Task: estimate the r2SCAN on HSE06 geometries result for the complex formed by a F-for-O substitution and a Ga-for-Al substitution (FO–GaAl) in α-Al2O3 (charge 0, spin 1/2, about C1 symmetry, nucleus: O with 3 Al at 1.85 to 1.98 Å and 1 Ga at 2.02 Å, 2.02 Å from the atom with the most spin) (remark: this charge is never the stable one).
Answer: ¹⁷O quadrupole coupling constant 2.17 MHz and Voronoi spin population of the atom 0.012 electrons

Task: estimate the r2SCAN on HSE06 geometries result for the complex formed by a La-for-Hf substitution and a Ta-for-Hf substitution (LaHf–TaHf) in monoclinic HfO2 (charge -1, spin 1/2, about C1 symmetry, nucleus: O with 1 Hf at 2.01 Å, 1 Ta at 2.02 Å and 1 La at 2.40 Å, 2.02 Å from the atom with the most spin).
Answer: ¹⁷O quadrupole coupling constant -2.00 MHz and Voronoi spin population of the atom 0.038 electrons

Q: What does r2SCAN on HSE06 geometries give for the complex formed by a Nb-for-Zr substitution and a Sc-for-Zr substitution (NbZr–ScZr) in monoclinic ZrO2 (charge +1, spin 1/2, about C1 symmetry, nucleus: O with 2 Zr at 2.05 Å and 1 Sc at 2.14 Å, 2.7 Å from the atom with the most spin) (remark: a lower, rearranged state exists)?
A: The ¹⁷O quadrupole coupling constant is 1.15 MHz and the Voronoi spin population of the atom is 0.071 electrons.